formula, space group, system, functional, remark, Fermi contact term for ⁶⁹Ga [MHz], Ga-69 dipolar hyperfine constant A_dip (A∥ = A_iso + 2A_dip) [MHz]
wurtzite gallium nitride, P63mc, "Sr substitutional on Ga, charge +1, spin 1, about Cs symmetry, nucleus: Ga with 4 N at 1.92 to 1.96 Å, 1.96 Å from the atom with the most spin, mean of 2 alike", DD-PBE0 on HSE06 geometries, the isotropic part lacks core polarization, -44.6, 0.89
β-gallium oxide, C2/m, "Re substitutional on Ga, charge +2, spin 1, on the Ga site with 6 O at a mean 2.00 Å, about C1 symmetry, nucleus: Ga with 6 O at 1.90 to 2.18 Å, 3.14 Å from the atom with the most spin", DD-PBE0 on HSE06 geometries, the isotropic part lacks core polarization, 61.4, 2.01